Calculated properties

[r²SCAN] Al3Ti [I4/mmm, #139], one C atom captured by the Al monovacancy, minimum-energy Al position, C coordination: 2 Ti + 3 Al (remark: not checked against measurements): binding energy of interstitial carbon to the vacancy excluding ZPE (positive for attraction) = 0.54 eV, interstitial C–vacancy binding energy including zero-point energy (positive = attractive) = 0.55 eV
[r2SCAN+rVV10] cobalt-doped Hf0.5Zr0.5O2 in the polar Pca2_1 phase, Co on 6.25% of cation sites with compensating V_O on 3.12% of O sites, mechanically free, single SQS configuration Hf15Zr15Co2O62, uniform polarization flip, spacer layers turn polar and polar layers turn into spacers: V‡ per cation site = 33.46 Å³, calculated bandgap (at the transition state) = 1.75 eV